Simulation summary

Crystal & Symmetry & Case & Functional & Remark & Result \\
\hline
Ti(C12H23P)2Cl4(cr) (SMILES code C1CCC(PC2CCCCC2)CC1 for C12H23P) & - & crystalline molecular solid, P21/c symmetry, primitive-cell Z = 2 & rev-vdW-DF2 & this method missed its lab check on differences between like compounds; this functional's sublimation energies depend on the pseudopotentials & sublimation enthalpy at 298 K 210.1 kJ/mol \\
aqueous conversion of [Pb(C2H4NO2)(OH)(H2O)] (distorted seesaw, singlet, ligand bound by 1 amine N and 1 carboxyl O) to [Pb(C2H4NO2)(OH)] (trigonal pyramidal, singlet, ligand bound by 1 amine N and 1 carboxyl O) & - & balanced by liquid water; ligand, in any protonation state: glycinate & LC-ωPBE-D3(BJ)/SMD//B3LYP-D4 with no outer waters & not checked against measurements & standard Gibbs energy change at 25 °C -6.2 kJ/mol \\
Al3Ti & I4/mmm & freestanding 3.21 nm thick membrane with (001) surface orientation, made, D0₂₂ structure, 15 atomic layers, Al-terminated on both faces, 300 K, current along [010] & PBEsol on rescaled r²SCAN geometries & not checked against measurements & ballistic conductance per width (Fermi level shifted by -0.2 eV) 20.0 G₀/nm; ballistic conductance per width (Fermi level shifted by -0.1 eV) 17.6 G₀/nm; ballistic conductance per width (Fermi level shifted by +0.1 eV) 15.9 G₀/nm; ballistic conductance per width (Fermi level shifted by +0.2 eV) 15.4 G₀/nm \\
amorphous In-Ga-O with In:Ga = 1:2 & - & In atom (bonded to 6 O at 2.08 to 2.33 Å), pristine structure from quench run 3 & HSE06 on r²SCAN geometries & such values missed their lab check, which had only other elements; a learned potential made the glass; the sign means little, as η is near 1 & quadrupole coupling C_Q of ¹¹⁵In 258 MHz \\
3C-SiC & F-43m & sulfur interstitial migration, path: the lowest for long-range travel, charge +2 & HSE06 & not checked against measurements & migration barrier 2.49 eV; migration volume (positive if pressure raises the barrier) -2.9 Å³; slope of the migration barrier with tensile biaxial strain in the (001) plane (minimum over orientations) -73 meV/%; slope of the migration barrier with tensile biaxial strain in the (001) plane (maximum over orientations) 164 meV/%; slope of the migration barrier with tensile strain under uniaxial stress along [110] (minimum over orientations) -98 meV/%; slope of the migration barrier with tensile strain under uniaxial stress along [110] (maximum over orientations) 100 meV/% \\
low quartz (SiO2) & - & sodium-sulfur pair (Na_i–S_O), charge 0, spin 1/2, about C1 symmetry, nucleus: Si with 3 O at 1.69 to 1.73 Å and 1 S at 2.24 Å, with the most spin & HSE06 & the isotropic part lacks core polarization & principal ²⁹Si hyperfine value (smallest in size) -1286 MHz; principal ²⁹Si hyperfine value (middle in size) -1296 MHz; principal ²⁹Si hyperfine value (largest in size) -1423 MHz \\
fluorinated bixbyite Y2O3(111) with a bridging fluorine density of 3.1 × 10¹⁴ cm⁻² & - & C atom (in C5HF6O2; bonded to 3 F and C; C-F 1.33 to 1.35 Å, C-C 1.54 Å) of reacted hexafluoroacetylacetone (enol) (split into C5HF6O2 (on Y) and H (on O)), θ = 0.52 nm⁻² & HSE06 ΔSCF on r²SCAN+rVV10 geometries & not checked against measurements; other products may be lower; less sure, as electrons probably drifted into a level that the hole pulls down & core-level C 1s binding-energy shift (relative to C bonded to 3 F and C in gaseous Hhfac, 1.34, 1.34, 1.34 and 1.52 Å from its heavy neighbours) -1.59 eV \\
polar Pca2₁ ZrO2 containing Pr on 6.25% of cation sites together with compensating O-site vacancies on 1.56% of O sites & - & fully relaxed, one Zr30Pr2O63 SQS, lowest unconstrained polarization switching pathway found for 32 f.u. & LDA & not checked against measurements & switching barrier 24.3 meV per formula unit \\
Si-Si bond oxidation of SiH3-SiH3 (silicon cluster model) by H2O2 in aqueous solution & - & reactants plus 6 explicit H2O, etchant conc. 1 M, multistep oxidative route & ωB97M-V/C-PCM//B3LYP-D4 & this method missed its lab check; the change with temperature is unreliable & log10 of the Eyring rate per bond in s⁻¹ (80 °C, 1 mol/L of etchant) -8.9 \\
unmodified (001) face of monoclinic-phase HfO2 & - & etch step Br2(g) → Br (on 1 Hf and 1 O) + Br (on 2 Hf), with the surface's Hf-O formed, and Hf-O parted (Br2 breaking its Br-Br bond), surface area of 1.06 nm² per cell & r²SCAN+rVV10 & not checked against measurements; a higher saddle may lie on the way; the saddle covers only a later part of the step; the saddle covers only part of the step; the surface is metastable, as it has a lower form & reverse barrier 0.49 eV \\
reaction Ru(C6H6)(chd)* → Ru(chd)* + C6H6* on Ru(10-15) precovered with 11.8 H per nm² & - & 1.69 nm² cell, chd: 1,3-cyclohexadiene & harmonic transition-state theory on RPBE//rev-vdW-DF2 & may be too fast, as any rise to the separated fragments isn't counted & log10 of the reaction probability per collision from the gas (300 °C, if the layer doesn't block it) -11.7 \\
Si replacing Al near the interface of an amorphous Al2O3 layer on amorphous InGa3Zn2O8 & - & 1.2 Å from interface 2 in a-Al2O3, coordinated by 4 O & HISS & one site in one model; shallow levels aren't counted & stable charge across the gap of amorphous InGa3Zn2O8 1 e \\
AlH(CH3)2 adsorbed on the mixed aluminum/iridium-terminated (110) face of IrAl already carrying 3.9 aluminum adatoms per square nanometer & - & in-plane cell area 1.02 nm² & optB88-vdW//rev-vdW-DF2 & the same calculation in rev-vdW-DF2 missed its lab check on clean surfaces; it may split as it lands & adsorption energy (negative if bound) -1.85 eV \\
wurtzite-phase Ga0.67Sc0.33N (0001) layer between two grounded Hf-terminated HfN (111) contacts & - & 8 cation planes thick, ordered alloy with zigzag chains of the rarer cation, rock-salt HfN strained to fit the film, single domain, at the interface that the polarization points away from & r²SCAN+rVV10 & not checked against measurements; an interface reacted & areal density of contacts from the film's Sc to the electrode's Hf 14.1 per nm²; shortest length of contacts from the film's Sc to the electrode's Hf 3.12 Å; mean length of contacts from the film's Sc to the electrode's Hf 3.47 Å \\
freestanding (111)-oriented ZrO2 thin film 6 cation layers thick, cut from the ferroelectric orthorhombic Pca2_1 phase & - & polar axis c, with 1 × (OH⁻ added on the positive face and H⁺ added on the negative face), doped with 1 Si for Zr per 46 Å² cell, dopants in the middle layers & PBEsol on r²SCAN+rVV10 geometries & not checked against measurements; sensitive to the arrangement of H; its sign can depend on which middle layer the dopants took & change on doping in the vacuum-level step (polarization's positive face minus polarization's negative face) 0.31 eV \\
amorphous GeS2 & - & reaction S-S + CH3OH → S-OCH3 + H-S of one molecule with one S-S bond, mean over 3 typical bonds & r²SCAN on r²SCAN+rVV10 geometries & the same calculation in r2SCAN+rVV10 missed its lab check on reaction energies; a learned potential made the glass & reaction energy (from the free gas and the empty glass, negative if favourable) 1.07 eV \\
amorphous Ga-Zn-O with Ga:Zn = 5:1 & - & Zn atom (bonded to 4 O; 3.74 Å from the defect) at an O vacancy holding one H (charge -1; as H on metal; the missing O was bonded to 3 Ga; nearest metals Ga at 1.6 Å, Ga at 1.7 Å, Ga at 2.1 Å, Ga at 3.2 Å and Ga at 3.6 Å) & HSE06 on r²SCAN geometries & such values missed their lab check; a learned potential made the glass; metals trap two of the electrons; the sign means little, as η is near 1 & quadrupole coupling C_Q of ⁶⁷Zn -18.1 MHz \\
wurtzite ZnO & P63mc & Ag on Zn's site next to Si on Zn's site, charge +2, spin 1/2, about C1 symmetry, nucleus: Zn with 4 O at 1.96 to 2.02 Å, 2.95 Å from the atom with the most spin & DD-PBE0 on HSE06 geometries & - & quadrupole coupling eQVzz/h of ⁶⁷Zn 9.50 MHz; net spin on the atom (in its Voronoi cell) 0.006 electrons \\
diffusion of the interstitial B along the coincidence interface of tetragonal WSi2(110) with Ti-terminated TiN(111) & - & matched at 4:9 surface cells, rotated by 0.2°, TiN strained by 1.2% and 0.4% & r2SCAN & this method missed its lab check; an idealized interface & migration barrier (along [-111]) 2.57 eV; migration barrier (in the plane, perpendicular to [-111]) 2.57 eV; migration barrier in the easiest direction minus the bulk's 0.85 eV; migration barrier in the easiest direction minus the bulk's, plus the segregation energy -1.33 eV \\
polar Pca2₁ Hf0.5Zr0.5O2 containing Mg on 6.25% of cation sites together with compensating O-site vacancies on 3.12% of O sites & - & (001) epitaxial film, biaxial strain of 0%, alloy modelled by one Hf15Zr15Mg2O62 SQS, spatially uniform switching via a tetragonal structure & r2SCAN & not checked against measurements; the tetragonal structure is distorted & switching barrier 38.1 meV per formula unit; energy of the reversed state relative to the start, with the dopants left in place 6.0 meV per formula unit; spontaneous polarization (half the charge switched along c) 44.4 μC/cm² \\
BAs (F-43m) with Si on 6.25% of the As sites (2.3×10²¹ cm⁻³) & - & periodic array of neutral dopants, at the undoped r2SCAN lattice, no spin-orbit coupling & HSE06 on r²SCAN geometries & not checked against measurements & shift of the valence band edge on doping (aligned at the host's cores) 0.278 eV; spectral weight kept by the valence band edge 98 %; share of the valence band edge on Si 4.3 %; shift of the conduction band edge on doping (aligned at the host's cores) 0.128 eV; spectral weight kept by the conduction band edge 99 %; share of the conduction band edge on Si 2.4 % \\
O on N's site with added H near the interface of Si3N4 on the polar faces of GaN & - & 3.9 Å inside GaN from interface 1, Si3N4/GaN on the (0001) Ga face & TASK & one site in one model; the same calculation in HSE06 missed its lab check & transition level above valence band of GaN (+2/0) 1.69 eV \\
WN & Pm-3m & Ta dissolved, Δμi ≤ 0 and vacancy E_f ≥ 0 as the only bounds on the rich limits, no limits from other compounds & optB86b-vdW on r²SCAN geometries & not checked against measurements & equilibrium activation energy of diffusion as an interstitial, from its most stable site (W-rich) 7.81 eV; equilibrium activation energy of diffusion as an interstitial, from its most stable site (N-rich) 8.90 eV \\
alpha-Al2O3 & R-3c & rhodium at an interstitial site (Rh_i), most stable geometry for each charge state & HSE06 & the supercell may bias an open shell's anisotropy; not checked against measurements & change in formation energy at a hydrostatic volume change of -1.5% (charge +2, Fermi level at the valence band top) 407 meV; change in formation energy at a hydrostatic volume change of +1.5% (charge +2, Fermi level at the valence band top) -394 meV; change in formation energy at -2% biaxial strain in the (001) plane (charge +2, Fermi level at the valence band top) 743 meV; change in formation energy at +2% biaxial strain in the (001) plane (charge +2, Fermi level at the valence band top) -288 meV; change in formation energy at -1% strain under uniaxial stress along [100] in the most favourable orientation (charge +2, Fermi level at the valence band top) 115 meV; change in formation energy at +1% strain under uniaxial stress along [100] in the most favourable orientation (charge +2, Fermi level at the valence band top) -80 meV \\
m-phase HfO2(010) film between TiN(001) contacts & - & O atom (bonded to 2 Hf at 2.01 to 2.04 Å and 1 Ti at 2.14 Å; 3.0 Å from the defect's centre; 2.1 Å into the monoclinic HfO2(010) from the electrode's outer plane) at Al on Hf's site (3.3 Å into the monoclinic HfO2(010) from the electrode's outer plane) in a stack & r²SCAN ΔSCF & atoms' shifts narrowly missed their lab check; one small model of the interface; the stack has a lower, rebuilt form & core-level O 1s binding-energy shift (relative to the same atom without the defect) -0.74 eV \\
F-Si(110) surface with each top Si atom singly terminated & - & etch step (*Si)(*SiF)SiF2 + H(g) → (*SiF)SiHF2 + *Si• (H• breaking the Si-Si back bond; once the site has reacted with 1 F2), simulation cell of 1.25 nm² & r²SCAN+rVV10 & its k-points omit Γ, so the gap may be too wide & highest occupied level of the slab (before the step, relative to vacuum) -7.08 eV; lowest unoccupied level of the slab (before the step, relative to vacuum) -5.07 eV; highest occupied level of the slab (after the step, with any gaseous product gone, relative to vacuum) -6.60 eV; lowest unoccupied level of the slab (after the step, with any gaseous product gone, relative to vacuum) -5.42 eV \\
aqueous Si-N acid hydrolysis of SiF3-NHSi(NH2)3 (SiN cluster model) with H3O⁺ & - & explicit solvation by 3 further H2O, 1 mol dm⁻³ etchant, by an associative mechanism & r²SCAN-D4/SMD//B3LYP-D4 & this method missed its lab check; in ωB97M-V/SMD it lies below a neighboring minimum, so is no barrier from that side & Gibbs energy of the second transition state relative to the separated reactants (H transfer, 25 °C) -36.6 kJ/mol \\
clean (110) surface of GaAs & - & C atom (bonded to F and 2 C; one of 2 alike) of intact adsorbed hexafluorobutadiene, θ = 0.74 nm⁻² & HSE06 ΔSCF on r²SCAN+rVV10 geometries & its lab check passed, but had no case like this; less sure, as electrons probably drifted into a level that the hole pulls down & core-level C 1s binding energy (from the vacuum level of the adsorbate-free surface, calibrated to one measured line) 291.98 eV \\
Ir(111) (clean) & - & band of the bend of IrH bonded to 9 Ir (the higher in wavenumber of 2 such; one mode per cell) at the reacting site after the step H2 → H* + H* (H2 dissociates at a bond to H), in-plane cell area of 1.0 nm² & r²SCAN+rVV10 & such values missed their lab check in r2SCAN+rVV10; the product may have lower forms & harmonic wavenumber 461 cm-1; harmonic wavenumber with D in place of H 327 cm-1 \\
amorphous W50Si20N30 & - & - & r2SCAN & not checked against measurements; a learned potential made the glass; so fast a quench may leave fewer than a real film has & mean number of N neighbors of a Si atom (within 2.2 Å) 0.6 \\
Ta2N & P-3m1 & freestanding [2-1-10]-oriented nanowire, 1.08 nm in diameter,, wire stoichiometry Ta14N7, 21 atoms in the 1D unit cell & r2SCAN & magnetic here, unlike the bulk, perhaps spuriously & largest atomic magnetic moment 0.48 μB; lowest atomic magnetic moment (negative if opposed to the largest) -0.32 μB; net sum of the atomic magnetic moments (per 21-atom cell) 0.60 μB \\
amorphous In2O3 (a-In2O3) & - & O atom (bonded to 4 In at 2.14 to 2.38 Å), pristine structure from quench run 6 & HSE06 on r²SCAN geometries & such values missed their lab check; a learned potential made the glass; the sign means little, as η is near 1 & quadrupole coupling C_Q of ¹⁷O 3.31 MHz \\